beta-Si3N4, Fe interstitial (Fe_i), charge 0, spin 1, about S6 symmetry, nucleus: N with 3 Si at 1.73 Å, 3.3 Å from the atom with the most spin, mean of 6 alike by DD-PBE0 on HSE06 geometries → isotropic ¹⁴N hyperfine coupling a -2.02 MHz, axial ¹⁴N hyperfine coupling b (A∥ = a + 2b) 0.10 MHz, quadrupole coupling eQVzz/h of ¹⁴N -2.38 MHz, net spin on the atom (in its Voronoi cell) -0.016 electrons